DFT results

## a-InZnO (In:Zn = 2:1), In atom (bonded to 6 O; 3.64 Å from the defect) at interstitial H (charge +1; as a hydroxyl; nearest metals Zn at 2.4 Å, In at 2.5 Å, Zn at 2.5 Å, In at 2.9 Å and Zn at 3.1 Å)
LAK on r2SCAN geometries results
remark: such values missed their lab check, which had only other elements; a learned potential made the glass
¹¹⁵In NMR quadrupolar coupling parameter C_Q: 97 MHz

## Ru(10-10) with 6.5×10¹⁴ Cl/cm² on its terrace, etch step *RuOCl + *Cl → RuOCl2(g) (the Ru is an adatom, and takes Cl from the terrace), 0.92 nm² surface cell
rev-vdW-DF2//r2SCAN+rVV10 results
remark: not checked against measurements; its electronic state is in doubt; r2SCAN+rVV10's magnetism here may be an artefact; the saddle may be that of another motion
activation energy barrier: 0.37 eV
reverse activation barrier relative to the adsorbed products: 0.03 eV

## asymmetric coincidence boundary in fcc Ir (Σ27, 35.4°, (1 -4 1)∥(-11 -4 5)) with an O interstitial, rank 1 among 123 sites, lowest MLIP energy first, solute density 1.06 nm⁻²
GGA-PBEsol results
remark: not checked against measurements
segregation energy relative to the most stable bulk Ir site (negative = bound): -2.90 eV

## Ga1 N1, As-on-N substitution next to a Mn-on-Ga substitution (AsN–MnGa), lowest formation energy configuration for each q
HSE06 results
remark: not checked against measurements
lowest eigenvalue of the elastic dipole tensor in charge state 0 (positive for lattice expansion): 13.0 eV
second-largest principal component of the elastic dipole tensor for charge state 0 (positive if the defect expands the lattice): 25.1 eV
largest principal value of the elastic dipole tensor in charge state 0 (positive for lattice expansion): 25.1 eV

## amorphous Si3N4 with 4.3 F and 4.3 NH per nm², etch step (*N)3SiF + H(g) → (*N)2SiF• + *NH (H• breaking the Si-N back bond, from the N side), at a site with one Si that starts bonded to F at 1.58, N at 1.73, N at 1.77 and N at 1.80 Å, whose 1.73 Å bond breaks, 1.16 nm² cell
r2SCAN+rVV10 results
remark: one patch of a glass that a learned potential made; one site of one small amorphous model; the saddle covers only a later part of the step; the surface is metastable, as it has a lower form; so low a frequency is only rough
lower bound on the magnitude of the TS imaginary frequency: 167 cm⁻¹

## H diffusion along the coincidence interface of Mo(001) with TiN(001), 8:9 lattice match, 45° rotation, strains of -0.7% and -0.7% in TiN
RPBE results
remark: the same calculation in r2SCAN missed its lab check; an idealized interface
segregation energy relative to the most stable site in bulk Mo (negative = favourable): -0.71 eV

## amorphous In-Ga-Zn oxide (In:Ga:Zn = 4:1:1), O atom (neighbours Ga at 1.88 Å (which has 5 O), Zn at 1.92 Å (4 O), In at 2.07 Å (5 O)), defect-free, quenched sample 5, rearranged to a lower form, 1 eV broadening, energy scale calibrated to ZnO's measured peak
r2SCAN with half a core hole results
remark: not checked against measurements; a learned potential made the glass
O K-edge XANES peak height (absolute cross section, peak 1 of 4): 1.05 Mb
O K-edge XANES peak height (absolute cross section, 2nd of 4 peaks): 0.87 Mb
absolute height of the 3rd of 4 oxygen K-edge absorption peaks: 0.64 Mb
O K-edge absorption cross section at the 4th of 4 peaks: 0.58 Mb

## bare (110) surface of NiAl, ordered monolayer of the amine C12H27N (R-NH2 → RNH2*, R = dodecyl), Γ = 4.33 molecules nm⁻², 1/cell
r2SCAN+rVV10 on rev-vdW-DF2 geometries results
remark: this kind of calculation missed its lab check; such changes were mostly too negative
WF shift vs. uncoated substrate: -3.05 eV

## polar orthorhombic (Pca21) Hf0.75Zr0.25O2 with Si on 3.12% of the cation sites, stress-free, one quasi-random Hf23Zr8SiO64 cell
r2SCAN+rVV10 results
remark: not checked against measurements
a-axis lattice parameter: 5.256 Å
lattice constant b: 5.014 Å
cell length c: 5.041 Å

## sapphire (Al₂O₃), Ge-on-Al substitution next to the O vacancy (GeAl–VO), N↑ − N↓ equivalent to 0 μB at q = +3 and 1 μB at q = +2, higher-lying local minimum at q = +2
HSE06 results
remark: one charge is never the lowest (negative U); the pair isn't bound at some charges
trap level Et − Ev (3+/2+): 2.83 eV
trap depth Ec − Et (3+/2+): 5.28 eV

## non-crystalline In–Ga–Zn oxide with [In]:[Ga]:[Zn] = 1:1:2, O atom (bonded to 1 In, 1 Ga and 1 Zn; 3.67 Å from the defect) at interstitial H (charge -1; as a hydroxyl; nearest metals Zn at 2.5 Å, Zn at 2.6 Å, Ga at 2.7 Å, In at 2.9 Å and Zn at 3.0 Å)
r²SCAN results
remark: such values missed their lab check; a learned potential made the glass; metals trap two of the electrons, and in HSE06 such forms are almost never as stable as charge +1; includes a lasting rearrangement of the glass
C_Q (e²qQ/h) of ¹⁷O: 3.03 MHz
quadrupolar asymmetry parameter ηQ: 0.62

## non-crystalline TiO₂, one triplet O2 molecule, at one cell's bottleneck, in a ring of 6 Ti and 6 O atoms, centred 1.53 Å from the nearest atom of the undisturbed glass, closest contact O to O 2.27 Å
r2SCAN+rVV10 results
remark: not checked against measurements; a learned potential made the glass; bonds of the glass change; the search can miss sites where the gas takes an electron or reacts; a lower path may be missing
gas permeation barrier, taken as the maximum insertion energy along the easiest path through the glass with respect to the free gas: 3.07 eV
bottleneck energy of the easiest diffusion path through the glass, relative to the most stable site: 2.31 eV
ΔE_ZPE for the barrier to permeation: 0.05 eV

## N1 V1 [P-6m2, hexagonal], Mn dissolved, chemical potentials bounded by the elemental phases or spontaneous vacancy formation, competing compounds not considered
r²SCAN results
remark: this method missed its lab check; this route is in doubt
equilibrium Ea for N-vacancy-assisted diffusion from the ground-state site, V-rich: 6.64 eV
Q (V_N mechanism, equilibrium, N-rich, from the most stable site): 14.77 eV

## F⁻ cleavage of the Si-O bond in Si(C₆H₅)(OH)₂-OSiH₃, a cluster model of a low-k film or silane monolayer, in aqueous solution, 3 additional explicit H₂O, etchant at 1 mol L⁻¹, associative reaction path
r2SCAN-D4/SMD//B3LYP-D4 results
remark: this method missed its lab check
Gibbs energy of activation at 25 °C taken as the largest increase from the reactants or any preceding minimum: 51.0 kJ/mol
base-10 logarithm of the per-bond Eyring rate in s⁻¹ at 25 °C and an etchant concentration of 1 mol L⁻¹: 3.9

## layered hexagonal (held flat) Zn0.67Mg0.33O with uncompensated vacancies on 4.17% of the O sites, stress-free, one quasi-random Zn32Mg16O46 cell
r²SCAN results
remark: the same calculation in HSE06 missed its lab check
calculated band gap (counting any defect levels): 1.66 eV

## reaction TiCpCl3(g) + 7/2 SiH3N(CH3)2(g) → TiSi2(s) + 7/2 CH3NCH2(g) + 3/2 SiCl2(g) + 5/2 C2H2(g) + 7 H2(g)
RPBE//rev-vdW-DF2 results
remark: this method missed its lab check, putting depositions too far uphill
ΔE_elec of reaction: 11.71 eV
thermodynamic driving force as ΔG of reaction at 200 °C, each gas at 1 bar: 4.13 eV
thermodynamic driving force as ΔG of reaction at 300 °C, each gas at 1 bar: 2.79 eV
thermodynamic driving force as ΔG of reaction at 400 °C, each gas at 1 bar: 1.43 eV

## tetragonal BaTiO3 [P4mm], Li on Ba's site
DD-RSH-CAM results
remark: the perfect host is probably unstable at 0 K; this method missed its lab check
trap level Et − Ev (+/-): 1.26 eV
trap depth Ec − Et (+/-): 3.06 eV

## clean (111) surface of aluminum, Cl atom (bonded to Si) of intact adsorbed SiHCl3, surface coverage 0.91 nm⁻²
r2SCAN ΔSCF on r2SCAN+rVV10 geometries results
remark: its lab check passed, but had no case like this; partly dissociated, with a bond stretched by over 18%; at best metastable, as a reacted form is lower; a charge-transfer final state, so the main line may lie higher
Cl 2p3/2 binding energy (referenced to the Fermi level, calibrated to one measured line): 199.20 eV

## a-GaZnO (Ga:Zn = 1:5), Zn atom (bonded to 4 O; to 5 O without the defect; 2.02 Å from the defect) at an O vacancy (charge +2; the missing O was bonded to 4 Zn; nearest metals Zn at 1.9 Å, Zn at 2.0 Å, Zn at 2.3 Å, Zn at 2.4 Å and Ga at 2.9 Å)
r²SCAN results
remark: not checked against measurements; a learned potential made the glass; without the cell's charged background, about 0.2 eV higher per unit of positive charge; with the core hole its sign may differ
initial-state chemical shift of the Zn 1s binding energy from its mean in the defect-free film: 0.14 eV
Zn 1s BE shift (initial state only, same atom, defective minus pristine): 0.33 eV

## gas-phase protolysis RuCp2 + HBr → RuCpBr + CpH
transition-state theory with Eckart tunneling on ωB97M-V//ωB97X-D3(BJ) results
remark: this method missed its lab check on rates
log10 of the fraction of collisions leading to reaction at 100 °C (high-pressure limit): -22.4
log10 of the fraction of collisions leading to reaction at 200 °C (high-pressure limit): -18.3
log10 of the fraction of collisions leading to reaction at 300 °C (high-pressure limit): -15.7
log10 of the fraction of collisions leading to reaction at 400 °C (high-pressure limit): -13.8

## cubic Y₂O₃, F-on-O substitution next to a Hf-on-Y substitution (FO–HfY), charge -2, spin 1, on the Y site with 6 O at a mean 2.28 Å, about C1 symmetry, nucleus: O with 4 Y at 2.21 to 2.32 Å, 2.23 Å from the atom with the most spin
HSE06 results
principal component of A(¹⁷O) with the smallest absolute value: -6.03 MHz
intermediate-magnitude principal value of the ¹⁷O hyperfine tensor: -6.43 MHz
oxygen-17 hyperfine interaction tensor eigenvalue farthest from zero: -11.8 MHz
A_iso^core(¹⁷O): 1.19 MHz

## NbSi2 [P6222], Cd on Si's site, rich limits set by the pure elements or spontaneous vacancies, ignoring other compounds
optB86b-vdW on r2SCAN geometries results
remark: not checked against measurements
Cd impurity formation energy in the Nb-rich limit, referenced to bulk Cd: 1.26 eV
Cd impurity formation energy in the Si-rich limit, referenced to bulk Cd: 2.06 eV

## ordered Hf₀.₅Zr₀.₅O₂ [Pc, monoclinic], Sr-on-Hf substitution next to a W-on-Hf substitution (SrHf–WHf), polar orthorhombic phase, Hf and Zr in alternate (001) planes, charge +1, spin 1/2, about C1 symmetry, nucleus: O with 1 Hf at 2.08 Å, 1 O at 2.08 Å, 1 Zr at 2.10 Å and 1 Sr at 2.32 Å, with the most spin
DD-PBE0 on HSE06 geometries results
remark: this charge is never the stable one
isotropic hyperfine interaction with the oxygen-17 nucleus: -51.2 MHz
¹⁷O anisotropic hfi parameter (A∥ − a)/2: -94.7 MHz
oxygen-17 quadrupole coupling constant (QCC): -9.78 MHz
net unpaired spin inside the atomic Voronoi polyhedron: 0.586 electrons

## gas-phase proton-transfer reaction Si(OCH₃)₄ + N₂H₄ → Si(NHNH₂)(OCH₃)₃ + CH₃OH
transition-state theory with Eckart tunneling on ωB97M-V//ωB97X-D3(BJ) results
remark: this method missed its lab check on rates
log10 of the fraction of collisions leading to reaction at 100 °C (high-pressure limit): -20.9
log10 of the fraction of collisions leading to reaction at 200 °C (high-pressure limit): -17.7
log10 of the fraction of collisions leading to reaction at 300 °C (high-pressure limit): -15.6
log10 of the fraction of collisions leading to reaction at 400 °C (high-pressure limit): -14.0